First-principles data

formula; case; theory; Hirshfeld charge on In [e]; charge on each chlorine atom by Hirshfeld partitioning [e]; Hirshfeld charge of the amido ligand [e]; Hirshfeld spin population on the In atom; unpaired spin population on each chlorine from Hirshfeld analysis; Hirshfeld spin on NH2
gaseous InCl2(NH2)⁻; doublet, anion of: amidodichloroindium; ωB97X-D3(BJ); 0.25; -0.45; -0.35; 0.71; 0.09; 0.11